First-principles data

Q: What does DFT-PBE give for the (111) surface plane of Ru3Pt (space group #221) (6.6 Å film)?
A: The density of states within about 0.2 eV of the Fermi level is 1.174 states/eV per atom.

Task: estimate the vdW-DF-cx result for the (010) surface plane of CoNiCuAl3 (space group #38) (4.1 Å film).
Answer: density of states within about 0.2 eV of the Fermi level 0.560 states/eV per atom

Task: estimate the DFT-PBEsol result for the (10-10) surface plane of Fe2P-type Pt2Ge (5.9 Å film).
Answer: density of states within about 0.2 eV of the Fermi level 0.420 states/eV per atom

Q: What does DFT (r2SCAN) give for the (110) surface of AgPdAl2 (space group Fm-3m) (8.9 Å film)?
A: The density of states within about 0.2 eV of the Fermi level is 0.280 states/eV per atom.

Task: estimate the DFT-PBE result for the (11-20) surface plane of TaSiC2 (space group #156) (8.0 Å film).
Answer: density of states within about 0.2 eV of the Fermi level 0.250 states/eV per atom

Q: What does DFT-PBEsol give for the (311) surface of Mo (space group Im-3m) (6.6 Å film)?
A: The density of states within about 0.2 eV of the Fermi level is 0.946 states/eV per atom.

Task: estimate the DFT-PBE result for ScP (space group #194).
Answer: density of states within about 0.2 eV of the Fermi level 0.151 states/eV per atom

Q: What does DFT-PBE give for the (11-20) surface plane of NiCuAl3 (space group #156) (6.1 Å film)?
A: The density of states within about 0.2 eV of the Fermi level is 0.361 states/eV per atom.